{"formula": "indium zinc oxide (amorphous, 1 In per 2 Zn)", "case": "O atom (bonded to 3 Zn; 2.74 Å from the defect) at an O vacancy with two H 4.3 Å away (charge 0; as two H on metals; the missing O was bonded to 4 In; the metals nearest to the vacant site are In at 2.2 Å, In at 2.7 Å, In at 2.7 Å, In at 2.9 Å and Zn at 3.0 Å)", "xc": "HSE06 on r²SCAN geometries", "remark": "such values missed their lab check; a learned potential made the glass; includes a lasting rearrangement of the glass", "¹⁷O quadrupole coupling constant (C_Q) [MHz]": 4.60}
{"formula": "alpha-Al2O3", "sg": "R-3c", "case": "Mg on Al's site next to Zn on Al's site, charge +1, spin 3/2, about C1 symmetry, nucleus: O with 3 Al at 1.88 to 2.05 Å, 6.18 Å from the atom with the most spin", "xc": "r²SCAN on HSE06 geometries", "remark": "in a test radical the isotropic part was over 25% off the all-electron value", "a_iso(¹⁷O) [MHz]": -23.4, "uniaxial hyperfine constant b of the oxygen-17 nucleus (A∥ = a + 2b) [MHz]": -29.6}
{"formula": "TaN", "sg": "P-6m2", "case": "Rh migration by the vacancy mechanism, on N's site, paired with a vacancy of N", "xc": "optB86b-vdW on r²SCAN geometries", "remark": "the same calculation in r2SCAN missed its lab check", "Q at fixed vacancy concentration [eV]": 2.82}
{"formula": "Tl-doped 4H-SiC (P6₃mc, 1.56% of C sites substituted, 7.6×10²⁰ cm⁻³)", "case": "periodically repeated neutral dopants, h site coordinated by 4 Si, r2SCAN lattice constants of the pristine host, site symmetry 3m, no SOC", "xc": "TASK on r²SCAN geometries", "remark": "not checked against measurements; another form is close in energy, and other methods may prefer it", "shift due to doping of the lowest-energy majority-spin level arising from the splitting of the valence band maximum (VBM) [eV]": -0.122, "spectral weight of the lowest component of the split valence band maximum in the majority-spin channel [%]": 86, "majority-spin VB edge shift (doped − undoped), second-lowest split level [eV]": 1.668, "spectral weight of the second-lowest VBM-derived level (majority spin) [%]": 9}
{"formula": "amorphous InGaZnO_x (In/Ga/Zn molar ratio 4/1/1)", "case": "O atom (bonded to 2 In and 1 Zn at 1.84 to 2.06 Å), quenched structure 6, no defects", "xc": "r²SCAN", "remark": "such values missed their lab check; a learned potential made the glass", "¹⁷O quadrupole coupling constant (C_Q) [MHz]": 5.47, "asymmetry parameter η of the electric field gradient tensor": 0.66}
{"formula": "Ti(NMe2)4 adsorbed on Ge(100)-(2×1), with one OH and one H on each dimer, and every OH on the same side of the row", "case": "coverage 0.78 per nm², reacted: split into TiC6H19N3O (with OH from the surface, unbound) and C2H6N (on Ge), 1 Ti-N bond opened", "xc": "HSE06-D3//r²SCAN+rVV10", "remark": "not checked against measurements; other products may be lower", "reactive adsorption energy from the gas (negative if exothermic) [eV]": -1.43}
{"formula": "association complex formed by TaHF4 and BH3 in the gas phase before they exchange ligands to yield TaH2F3 and BH2F", "case": "calculated as a singlet", "xc": "ωB97X-D3(BJ)", "Mayer bond order for the additional inter-reactant H-B bond": 0.65, "net Hirshfeld charge on the first reactant moiety [e]": 0.10}
{"formula": "Al+Ta co-substituted Hf0.5Zr0.5O2 with the tetragonal P42/nmc structure (cation-site fractions: 6.25% Al, 6.25% Ta)", "case": "epitaxial constraint: polar phase (001), biaxial strain +2%, orientation of lowest energy for this phase, 1 SQS, Hf14Zr14Al2Ta2O64", "xc": "HSE06 on r²SCAN+rVV10 geometries", "remark": "the same calculation in r2SCAN+rVV10 missed its lab check; the tetragonal cell is distorted, and is tetragonal only on average", "relative phase energy with the monoclinic film taken as zero [meV per formula unit]": 85.1}
{"formula": "unpassivated clean In0.25Ga0.75N(10-10) surface", "case": "reaction Ga(CH3)3(g) → Ga(CH3)2* + CH3* (dissociative adsorption; Ga(CH3)2 goes to the N atom and CH3 to the Ga atom) at two bonded surface atoms (bare Ga and bare N), A = 1.39 nm² per surface cell", "xc": "rev-vdW-DF2//r²SCAN+rVV10", "remark": "r2SCAN+rVV10 missed its lab check on barriers; a barrierless path may exist; one random arrangement of the alloy; the saddle may be that of another motion", "Ea (relative to the adsorbed state) [eV]": 0.07, "apparent barrier referenced to separated reactants [eV]": -1.44, "reverse barrier height Eb,rev [eV]": 0.82}
{"formula": "the reaction Hf(N(CH3)2)2(NH3)* → Hf(N(CH3)2)2* + NH3* on Hf/N-terminated HfN(100)", "xc": "rev-vdW-DF2", "remark": "this method missed its lab check; only an estimate, as no saddle converged", "ETS − EIS, with the adsorbed reactant as initial state [eV]": 0.88}
{"formula": "tantalum disilicide", "sg": "P6222", "case": "C40, [-12-10](0001) shear, all other σij = 0", "xc": "PBEsol", "remark": "not checked against measurements", "shear strain (engineering) at peak stress [%]": 19.2}
{"formula": "fluorinated wurtzite ZnO(10-10) with 11.9 F/nm²", "case": "ligand transfer F* + SiFCl3 → Cl* + SiF2Cl2, which hands Cl to a top Zn atom (originally bonded to 4 F and 1 O), surface area of 1.34 nm² per cell", "xc": "transition-state theory on ωB97M-V//r²SCAN+rVV10", "remark": "r2SCAN+rVV10 missed its lab check on barriers; the surface is metastable, as it has a lower form", "log10(rate/s⁻¹) per free site, from the gas at 1 Torr and 150 °C": 0.9, "log10(rate/s⁻¹) per free site, from the gas at 1 Torr and 250 °C": 0.9, "log10(rate/s⁻¹) per free site, from the gas at 1 Torr and 350 °C": 0.9, "log10 of the rate constant (s⁻¹) from the adsorbed state at 150 °C": 6.8, "log10 of the rate constant (s⁻¹) from the adsorbed state at 250 °C": 7.8, "log10 of the rate constant (s⁻¹) from the adsorbed state at 350 °C": 8.5}
{"formula": "hydroxylated (101) face of α-cristobalite SiO2 with 4.9 OH nm⁻² present as single silanols", "case": "band of the bend of CH bonded to two C and Ru (the 2nd highest in wavenumber of 5 such; one mode per cell) at the reacting site before the step O-Ru(C5H5)* + H2O → O-Ru(OH)* + CpH (earlier: RuCp2 binds at O-H and loses Cp as CpH), in-plane cell area of 1.6 nm²", "xc": "PBEsol", "remark": "such values missed their lab check in r2SCAN+rVV10", "wave number (harmonic) [1/cm]": 1213}
{"formula": "SnF4 surface with (001) orientation", "case": "reaction Sn* + 4 F* + 2 CH3CN(g) → Sn vacancy + SnF4(CH3CN)2(g) at a top Sn atom (originally bonded to 6 F), surface area of 1.65 nm² per cell", "xc": "rev-vdW-DF2//r²SCAN+rVV10", "remark": "not checked against measurements", "overall ΔE per removed atom [eV]": 2.11}
{"formula": "SiCl3–Cl bond-breaking step SiCl4* → SiCl3* + Cl* on Si-terminated CoSi2(111) with 0.7 iPr-dad nm⁻² preadsorbed", "case": "1.49 nm² cell, iPr-dad: 1,4-diisopropyl-1,4-diazabutadiene", "xc": "RPBE//rev-vdW-DF2", "remark": "the clean surface's cell may differ in width; it binds differently on the clean surface", "coverage-induced shift of the transition-state energy from its clean-surface value, both relative to the gas phase [eV]": 0.02}
{"formula": "HZO", "sg": "Pc", "case": "complex of an Y substitutional on Zr and a F substitutional on O (Y_{Zr}–F_{O}), polar orthorhombic phase, Hf and Zr in alternate (001) planes, charge -2, on the O site with 2 Zr at 2.04 to 2.16 Å and 1 Hf at 2.13 Å, atom: F with 1 Hf at 2.10 Å, 1 Y at 2.19 Å, 1 Zr at 2.32 Å and 5 O at 2.46 to 2.69 Å, part of the defect", "xc": "r²SCAN", "QTAIM atomic charge of F in the ground state [e]": -0.83}
{"formula": "Si-N bond breaking by H2O (aqueous, Si3N4 cluster model Si(NH2)3-NH2)", "case": "6 additional explicit water molecules, pure water, associative mechanism", "xc": "LC-ωPBE-D3(BJ)/SMD//B3LYP-D4", "remark": "this method missed its lab check; ωB97M-V's Si-N barriers are far below those from measured etch rates", "free energy of activation ΔG_act (25 °C, max. rise from reactants or any prior minimum) [kJ mol⁻¹]": 63.8, "log10 of the per-bond transition state theory rate in s⁻¹ at 25 °C in pure H2O": 1.6}
{"formula": "gas-phase reaction W(CH3)6 + HI → W(CH3)5I + CH4", "xc": "ωB97M-V//ωB97X-D3(BJ)", "remark": "this method missed its lab check on transition metals' reaction enthalpies", "molar reaction enthalpy ΔrH at T = 298 K [kJ mol⁻¹]": -137.1, "Gibbs free energy of reaction at 100 °C and 1 bar [kJ mol⁻¹]": -134.8, "Gibbs free energy of reaction at 200 °C and 1 bar [kJ mol⁻¹]": -133.7, "Gibbs free energy of reaction at 300 °C and 1 bar [kJ mol⁻¹]": -132.2, "Gibbs free energy of reaction at 400 °C and 1 bar [kJ mol⁻¹]": -130.5}
{"formula": "β-silicon nitride", "case": "complex of a vacancy on the N sublattice and a Ti substitutional on Si (V_{N}–Ti_{Si}), N site with 3 Si ligands, mean bond length 1.73 Å, net spin moment 1 μB when the charge is 0 and 0 μB when it is -1", "xc": "r²SCAN", "remark": "this method missed its lab check", "trap level Et − Ev (0/−) [eV]": 2.27, "trap depth Ec − Et (0/−) [eV]": 2.71}
{"formula": "clean β-Ga2O3(010) slab", "case": "surface Ga atom (bonded to 3 O, and to O of the adsorbate; 0.4 Å below the adsorbate-free surface's top heavy atom) beside intact adsorbed acetic acid, coverage 0.73 × 10¹⁴ cm⁻²", "xc": "r²SCAN+rVV10", "remark": "the surface is metastable, as it has a lower form; at best metastable, as a reacted form is lower; a bond of the surface opens", "minimum Ga–O bond length [Å]": 1.78, "maximum Ga–O bond length [Å]": 1.94, "bond length between surface Ga and adsorbate O [Å]": 1.86}
{"formula": "interstitial O near the interface of Al2SiO5 on GaN(0001)", "case": "1.3 Å into the amorphous Al2SiO5 from interface 2, the N face, (000-1), of GaN against Al2SiO5, bonded to 2 Al + 1 Si at charge +2, bonded to 3 Al at charge -2, Fermi level at the VBM of GaN, against O2 molecules", "xc": "HISS", "remark": "one site in one model; includes a wider rearrangement of the stack; its depth differs with its charge; not checked against measurements", "defect formation energy in charge state -2 [eV]": 3.66}
{"formula": "monoclinic zirconia", "sg": "P21/c", "case": "Au substitutional on Zr (Au_{Zr}), charge 0, spin 1/2, about C1 symmetry, nucleus: O with 1 Au at 1.98 Å and 2 Zr at 2.11 to 2.16 Å, 2.78 Å from the atom with the most spin", "xc": "r²SCAN on HSE06 geometries", "remark": "this charge is never the stable one", "e²qQ/h for ¹⁷O [MHz]": -7.19, "net unpaired spin inside the atomic Voronoi polyhedron [electrons]": 0.019}
{"formula": "monoclinic HfO2", "sg": "P21/c", "case": "Lu on Hf's site next to S on O's site, charge 0, spin 1/2, on the O site with 3 Hf at a mean 2.08 Å, about C1 symmetry, nucleus: Hf with 6 O at 2.05 to 2.23 Å and 1 S at 2.44 Å, 2.44 Å from the atom with the most spin", "xc": "DD-PBE0 on HSE06 geometries", "remark": "this charge is never the stable one; the isotropic part lacks core polarization", "¹⁷⁷Hf Fermi contact hyperfine interaction [MHz]": 7.25, "dipolar ¹⁷⁷Hf hyperfine coupling constant T (A∥ = a_iso + 2T) [MHz]": 2.86}
{"formula": "the aqueous cleavage of the Si-C bond of Si(OH)3-CH3 (a cluster model of a low-k organosilicate) by F⁻", "case": "4 further explicit waters, etchant at 1 mol/L, an alternative to the lowest path found, dissociative path", "xc": "LC-ωPBE-D3(BJ)/SMD//B3LYP-D4", "remark": "this method missed its lab check; rough, as a constrained structure stands in for a saddle", "free energy of activation ΔG_act (25 °C, max. rise from reactants or any prior minimum) [kJ mol⁻¹]": 199.8}
{"formula": "bilayer of BiTeBr (Te-Bi-Br from the bottom) on BiTeBr (Br-Bi-Te from the bottom) sliding from AcB CaB to AcB AbC stacking", "case": "stacking sequence read from the bottom up, capital letters denote anions", "xc": "rev-vdW-DF2", "remark": "not checked against measurements", "lattice constant a (taken from the isolated layer and kept fixed) [Å]": 4.279, "change in the electrostatic potential rise from the vacuum below to the vacuum above [mV]": 90.1, "switchable 2D polarization (half the absolute change in out-of-plane dipole moment per unit area) [pC/m]": 0.399, "2D elastic coefficient C11 for an individual layer [N/m]": 29.4, "2D elastic coefficient C12 for an individual layer [N/m]": 7.7}
{"formula": "(0001)-oriented hexagonal La2O3 with a hydroxylated surface (OH coverage: 10.0 nm⁻²)", "case": "band of the Hf-O stretch of OH bonded to Hf and two La (mixed with the skeletal bend at La bonded to eight O; one mode per cell) at the reacting site before the step O-HfCl3* + H2O → O-HfCl2(OH)* + HCl (earlier: HfCl4 binds at O-H and loses Cl as HCl), in-plane cell area of 1.2 nm²", "xc": "rev-vdW-DF2", "remark": "such values missed their lab check in r2SCAN+rVV10; one of several forms of this termination", "wave number (harmonic) [1/cm]": 459}
{"formula": "fluorite calcium fluoride", "case": "Au interstitial defect (Au_{i}), atoms exchanged with reservoirs of the pure elements", "xc": "r²SCAN with HSE06 band edges", "remark": "a lower state may be missing; not checked against measurements", "defect formation energy with EF halfway between the VBM and CBM [eV]": 5.27, "thermodynamically stable charge state at EF = E_VBM + Eg/2 [e]": 1}
{"formula": "clean Ta(110) surface", "case": "surface Ta atom (bonded to 2 H and 10 Ta; level with the adsorbate-free surface's top heavy atom; one of 2 alike) beside reacted GeH4 (split into GeH (on Ta) and 3 × H (on Ta)), coverage 0.81 × 10¹⁴ cm⁻²", "xc": "PBEsol ΔSCF on r²SCAN+rVV10 geometries", "remark": "its lab check passed, but had no case like this; other products may be lower", "Ta 4f7/2 binding energy (referenced to the Fermi level, calibrated to one measured line) [eV]": 22.02, "Ta 4f7/2 core-level shift with respect to the substrate line [eV]": 0.45}
{"formula": "elementary step HCOOH* ⟶ HCOO* + H* on a Rh(211) surface precovered with hexafluoroacetylacetonate at 1.7 nm⁻²", "case": "1.78 nm² cell, hfac: hexafluoroacetylacetonate", "xc": "rev-vdW-DF2", "remark": "this method missed its lab check on clean surfaces' barriers; the layer has a lower arrangement that the search missed; the search may have missed a lower arrangement of the layer; any barrier to entering the layer is left out", "transition-state energy referenced to the vapor-phase reactant [eV]": -0.58}
{"formula": "amorphous CaMgSi2O6", "case": "reaction Mg-O + NH3 → Mg-NH2 + H-O of one molecule with one Mg-O bond, at one 1.97 Å bond picked for a low product, with the attacked Mg bonded to 4 O, and the leaving O to 1 Si and 2 Mg at angles of 112° and 125° to the bond", "xc": "r²SCAN+rVV10", "remark": "a learned potential made the glass; other bonds change too; the attacked bond doesn't fully break", "ZPE(TS) − ZPE(free gas) − ZPE(empty glass) [eV]": 0.08, "ZPVE contribution to the reaction energy ΔEr (w.r.t. the gas-phase reactant and guest-free glass) [eV]": 0.10}
{"formula": "zinc-blende gallium arsenide", "sg": "F-43m", "case": "complex of a Te substitutional on As and a Mg substitutional on Ga (Te_{As}–Mg_{Ga}), most stable configuration of each charge state", "xc": "DD-r²SCAN", "Ω_rel at q = 0 [Å3]": 18.9, "dE_f/dε for biaxial strain in the (001) plane, tension positive, q = 0 [meV/%]": -101, "minimum ∂E_form/∂ε over orientations, uniaxial tension along [110] with lateral relaxation, charge state 0 [meV/%]": -57, "dE_f/dε for uniaxial stress ∥ [110] (ε > 0 in tension, q = 0, max. over orientations) [meV/%]": -42}
{"formula": "bare Al(111)", "case": "O atom (in CO; bonded to C) of the adsorbed product of the step CoCp(CO)2 → Co(C5H5)(CO)* + CO*, coverage 0.91 per nm²", "xc": "r²SCAN ΔSCF on r²SCAN+rVV10 geometries", "remark": "not checked against measurements; the product may have lower forms", "ΔEB(O 1s) + Φ(adsorbate-free surface), relative to gaseous (C5H5)Co(CO)2, O bonded to C [eV]": -2.32, "initial-state part of the O 1s shift (relative to O bonded to C in gaseous CoCp(CO)2, after adding the adsorbate-free surface's work function) [eV]": 0.98, "final-state (screening) part of the O 1s shift (relative to O bonded to C in gaseous CoCp(CO)2, after adding the adsorbate-free surface's work function) [eV]": -3.30}